[DFT-r2SCAN] Sr2NiBiN (P4/mmm): colour CIELAB (L*) = 74, colour CIELAB (a*) = -3, colour CIELAB (b*) = 10, colour CIELAB (C*) = 11
[DFT-r2SCAN] La6Ir2PtAu3 (C2/m) (remark: metallic, and in good metals electrons carry most of the heat): bulk over shear modulus = 2.57, longitudinal sound speed = 3.20 km/s, transverse sound speed = 1.62 km/s, mean sound speed = 1.82 km/s, Debye temperature = 178 K, minimum lattice thermal conductivity = 0.39 W/(m K)
[DFT-r2SCAN] PbZrGeO5 (C2/c): electrons per atom (filled shells, Ge 4s) = 0.5, band centre from the valence band top (filled shells, Ge 4s) = -7.33 eV, electrons per atom (filled shells, Ge 4p) = 1.0, band centre from the valence band top (filled shells, Ge 4p) = -4.43 eV, electrons per atom (filled shells, O 2p) = 5.0, band centre from the valence band top (filled shells, O 2p) = -2.62 eV
[r²SCAN+rVV10] Rb2GeBr2F4 (I4/mmm): electron density of states mass = 0.67 m_e, effective density of conduction states at 300 K = 1.4e+19 per cm³, distance to the next conduction band = 2.25 eV, hole mass = 5.5 m_e, hole density of states mass = 8.0 m_e, effective density of valence states at 300 K = 5.7e+20 per cm³